Calculated properties

compound; symmetry; case; method; remark; result; experimental value
VWN₂; No. 44; (100) face, 7.0 Å film; GGA-PBEsol; -; electron work function 4.56 eV; -
KSbSe₂; No. 13; (001) face, 12.5 Å film; HSE06@PBE; -; conduction band minimum below the vacuum level 3.48 eV; -
Ba; Im-3m; -; GGA-PBE; -; "mean density of states in a window of roughly ±0.4 eV centred on EF 1.009 states/eV per atom; Voigt–Reuss–Hill shear modulus 15.13 GPa; VRH Young's modulus 35.90 GPa; single-crystal elastic constant C11 35.32 GPa; single-crystal elastic constant C12 10.94 GPa; single-crystal elastic constant C44 17.48 GPa"; shear modulus = 5 GPa, Young's modulus = 12.8 GPa (A2, 298 K), C11 = 12.6 GPa (single crystal), C12 = 8 GPa (single crystal), C44 = 9.5 GPa (single crystal)
KNaTaNbO₆; No. 216; point defect Mo_{Nb}, 1 in 4; GGA-PBEsol; -; "cell parameter a 7.916 angstrom; average distance from the dopant site to its 6 nearest neighbors 1.940 angstrom; relative change in volume per atom -0.705 %"; -
β-Ga₂O₃; No. 12; neutral point defect V_{Ga} (6-fold site), 30-atom cell; PBE+D3(BJ); -; "M_tot per cell 3 Bohr magnetons; maximum atom-resolved spin moment 0.549 Bohr magnetons"; -
Sn₃CSi₈; No. 8; -; PET-OMAD-S (machine-learned potential); -; "transverse acoustic velocity vT in polycrystalline form 3.296 km s⁻¹; elastic-constant Debye temperature TD 396.5 K"; -
InAlPSb; No. 160; -; r²SCAN; -; V/N 27.5 Å^3/atom; -
Zr2WMoS8; P3m1; neutral S vacancy (site 4 of 8), 36-atom cell, from the pure elements; PET-OMat-S (machine-learned potential); doubtful: it includes the strain energy of another functional's geometry; formation energy 3.39 eV; -